Simulation summary

| Formula | Space group | Case | Functional | Remark | Result |
|---|---|---|---|---|---|
| lanthanum scandium sulfide LaSc₃S₆ | P2₁/m, No. 11 | holes | r2SCAN with spin–orbit coupling | The undoped crystal's own electrons and holes change the coefficient by 10 μV/K or more up to 10¹⁸ per cm³ at 900 K, and the second set's often at heavier doping and lower temperature too. Those values hang on the gap, and on giving electrons and holes the same relaxation time. r2SCAN usually makes a gap too narrow. HSE06 gives these bands a gap of 1.45 eV | thermopower at 300 K for a doping level of 1e+21 cm⁻³ 4 μV K⁻¹ |
| CaMoN3 | C2/m | at 600 K | r²SCAN | - | 50% thermal conductivity accumulation frequency at 100 nm grain size 96 1/cm; 90% thermal conductivity accumulation frequency at 100 nm grain size 437 1/cm |
| barium titanium oxide BaTi₂O₅ | Pnma, No. 62 | iron on the titanium site (FeTi), on the 4c site with fractional coordinates (0.27, 0.25, 0.9) | r2SCAN with HSE06 band edges | - | zero-phonon transition energy for hole capture by the q = -1 defect 2.32 eV; Franck-Condon shift d_FC for capture of a hole by a center of charge -1 1.10 eV; mean phonon energy ħω for hole capture at q = -1 57 meV; HR factor S, lower limit (h⁺ capture, charge state -1) 19.3; crossing-point barrier for nonradiative multiphonon hole capture by the center in charge state -1 0.34 eV; emission maximum assuming radiative hole capture by a center of charge -1 1.22 eV |
| La2Fe2O7 | Fd-3m | - | r2SCAN+U | - | B/G ratio 3.80; shear wave velocity 2.70 km/s; Debye velocity 3.05 km/s; Debye temp. 389 K |
| actinium gold scandium oxide AcAu₃Sc₄O₁₂ | Im3̄, No. 204 | Mössbauer signal from 197Au nuclei | r²SCAN | - | electric quadrupole splitting at the gold nucleus 0.86 mm/s; zz component of the Au electric-field-gradient tensor in its principal axis system 7.54 ×10²¹ V/m²; EFG asymmetry parameter η at the Au site 0.67 |
| orthorhombic As₂O₅ | - | manganese on the arsenic site (MnAs), site at 0.12 0.03 0.28, multiplicity 4, Wyckoff letter a | r2SCAN with HSE06 band edges | - | (2+/+) double donor level above the valence band 0.61 eV; (2+/+) double donor level below the conduction band 3.16 eV; (+/0) donor level above the valence band 1.41 eV; (+/0) donor level below the conduction band 2.36 eV |
| BaSn2S5 | Pccn | - | r2SCAN with spin–orbit coupling | - | undoped Seebeck coefficient at 900 K in the density-of-states scattering model -1045 μV K⁻¹ |
| Ge/Si₀.₆₂₅Ge₀.₂₅Sn₀.₁₂₅ heterojunction on Ge(001) | - | - | HSE06 with spin–orbit coupling | the electron barrier from the first layer into the second missed its lab check | barrier height for electrons going from Ge to Si₀.₆₂₅Ge₀.₂₅Sn₀.₁₂₅ -0.202 eV |
| ordered Hf₀.₅Zr₀.₅O₂ | P2₁, No. 4 | zirconium on the hafnium site (ZrHf), under the most favorable growth conditions for the defect | r2SCAN with HSE06 band edges | further charges may be stable | energy of defect formation with the Fermi level at the gap centre -0.01 eV |
| GdH₃O₃ | P6₃/m, No. 176 | - | r2SCAN with spin–orbit coupling | - | orbital magnetic moment of gadolinium with spins along c 0.013 μB; orbital magnetic moment of gadolinium with spins along the a axis 0.013 μB |
| aragonite-type LaBO₃(101)/cubic In₂O₃(100) | - | - | r2SCAN+rVV10 | - | work of separation per unit area 1.08 J m⁻²; interface dipole (ID) -1.74 eV |
| rubidium ruthenium fluoride Rb₂RuF₈ | C2/m, No. 12 | - | r²SCAN | - | net spin moment 0.09 μ_B/atom |
| lanthanum gold germanide La₃AuGe | P1̄, No. 2 | - | r²SCAN | - | zz component of the Au electric-field-gradient tensor in its principal axis system 15.9 ×10²¹ V/m²; EFG asymmetry parameter η at the Au site 0.88; absolute value of eQV_zz/h at the gold nucleus 210 MHz; position of the highest-frequency peak in the gold NQR spectrum 118 MHz |
| marcasite P₂Ru | - | germanium on the phosphorus site (GeP) | HSE | - | (0/−) acceptor level above the valence band 0.24 eV; (0/−) acceptor level below the conduction band 0.82 eV |
| ClNiO₃Sr₂ | P4/nmm, No. 129 | - | r²SCAN | - | spin-wave exchange stiffness D 184 meV Å²; exchange stiffness constant 0.68 pJ/m |
| rubidium plutonium oxide RbPu₂O₆ | P1̄, No. 2 | - | r²SCAN | - | crystal binding energy relative to isolated atoms 5.41 eV/atom; ρ 6.39 g/cm³ |
| In2ZrI6 | R-3 | - | r2SCAN+rVV10 shifted to the HSE06 gap | - | direct-transition absorption coefficient α(589 nm) 8.9 per μm |
| SnPO3F | P21/c | N on O's site, site 4e at 0.31 0.19 0.54, in the growth that favours it most | r2SCAN+rVV10 with HSE06 band edges | - | energy of defect formation with the Fermi level at the gap centre 1.10 eV |
| intermetallic Y₂Ir₄AlSn₃ | P4̄m2, No. 115 | - | r²SCAN | - | elastic tensor component C44 13.8 GPa |
| chalcopyrite-ordered GaSb₀.₅As₀.₅ | - | native arsenic interstitial (Asᵢ) | HSE | - | (+/−) transition level above the valence band 0.63 eV; (+/−) transition level below the conduction band 0.43 eV |
| copper chromium zirconium sulfide CuCrZrS₄ | P2/m, No. 10 | - | r²SCAN | - | θ_CW 49 K; maximum magnon velocity 4.7 km/s |
| intermetallic YSc₂MgPt₂ | P3̄m1, No. 164 | - | r²SCAN | - | zz component of the Pt electric-field-gradient tensor in its principal axis system 13.0 ×10²¹ V/m²; EFG asymmetry parameter η at the Pt site 0.00 |
| orthorhombic ZnSb(010) grown on tetragonal BaZrN₂(001) | - | - | r2SCAN+rVV10 with HSE06 band edges | - | barrier height for holes going from ZnSb to BaZrN₂ -0.12 eV; barrier height for electrons going from BaZrN₂ to ZnSb -1.53 eV |
| AuC₂GeZr₄ | P6̄m2, No. 187 | Mössbauer signal from 197Au nuclei | r²SCAN | - | electric quadrupole splitting at the gold nucleus -3.15 mm/s; zz component of the Au electric-field-gradient tensor in its principal axis system -29.7 ×10²¹ V/m²; EFG asymmetry parameter η at the Au site 0.00 |
| manganese iron boride MnFeB | P1̄, No. 2 | - | r2SCAN with spin–orbit coupling | - | Mn orbital moment for magnetization along [0.08 0.63 1] 0.015 μB; Fe orbital moment for magnetization along [0.08 0.63 1] 0.045 μB; Mn orbital moment for magnetization along [−0.08 1 −0.48] 0.012 μB; Fe orbital moment for magnetization along [−0.08 1 −0.48] 0.037 μB |
| Ni6CuAl | P4/mmm | - | r2SCAN with spin–orbit coupling | - | magnetic anisotropy energy density 0.085 MJ/m³; anisotropy energy E_ani 0.0076 meV per magnetic atom; anisotropy field 0.54 T; magnetic hardness parameter 0.82; BH_max limit 31 kJ/m³ |
| Br₂CoO₂Sr₂ | I4/mmm, No. 139 | - | r²SCAN | - | minimum spin-wave velocity 0.31 km/s |
| PbFCl-type FNdS | - | native neodymium interstitial (Ndᵢ), under the most favorable growth conditions for the defect | r2SCAN with HSE06 band edges | further charges may be stable | charge-state +3 formation energy (E_F at the VB maximum) -0.09 eV |
| yttrium iron iridium silicide Y₂FeIrSi₂ | P4̄m2, No. 115 | Mössbauer signal from 193Ir nuclei | r²SCAN | - | electric quadrupole splitting at the iridium nucleus 1.20 mm/s; zz component of the Ir electric-field-gradient tensor in its principal axis system 7.76 ×10²¹ V/m²; EFG asymmetry parameter η at the Ir site 0.07 |
| Tl2CrTi2S6 | P-1 | - | r2SCAN shifted to the HSE06 gap | - | direct-transition absorption coefficient α(589 nm) 8.4 per μm |
| lanthanum gallium nitride La₂GaN₃ | C2/c, No. 15 | holes | r2SCAN with spin–orbit coupling | - | maximum PF/τ at 600 K 27 ×10¹⁰ W/(m K² s); maximum PF/τ at 900 K 34 ×10¹⁰ W/(m K² s) |
| α-PbO2-type O₂Sn | Pbcn, No. 60 | tin vacancy (VSn) | r2SCAN with HSE06 band edges | - | number of singly occupied orbitals in the +4 charge state 0.00; number of singly occupied orbitals in the +3 charge state 1 |